Simulation summary

At the r2SCAN level, LuInS3 in Cmc21 shows a density of 5.00 g cm⁻³, an E$_{compound}$ − E$_{competing}$ phases of 31 meV/atom and a cohesive energy E$_c$ of 4.63 eV/atom. At the r2SCAN level, Ir4In3GaB2 in C2 shows an E$_{compound}$ − E$_{competing}$ phases of 39 meV/atom and a DOS at E$_F$ of 0.31 per eV per atom. According to RPBE, Pd$_3$Au/Ir(111) (ε = −1%) has a mean d-band energy of -2.30 eV, an energy change of the most favourable swap with the second atomic layer of 1.05 eV and an OH scaling-relation residual of 0.12 eV. At the r2SCAN level, Th$_4$Rh$_4$PbSn in #83 shows a density of 11.97 g cm⁻³, an E$_{compound}$ − E$_{competing}$ phases of 3 meV/atom, a cohesive energy E$_c$ of 6.07 eV/atom and a DOS at E$_F$ of 0.61 per eV per atom. At the r2SCAN level, Rh$_3$Te in #139 (non-spin-polarized) shows a calculated band gap E$_g$ of 0.00 eV. At the PBEsol level, 4H-SiC + 1 Al + 3 C − 3 Si (config. 881572) shows an energy referenced to the starting point of -1.12 eV. According to PBE, BaYBi in #139 has a site magnetic moment (max.) of 0.32 μ_B, a saturation magnetisation μ_0M_s of 0.08 T, an absolute value of the spin polarization at E$_F$ of 52 % and an energy by which FM order is favored over the best competing order of 9 meV per magnetic atom. At the r2SCAN level, AcCu$_5$ in #63 shows an E$_{form}$ of -0.07 eV/atom.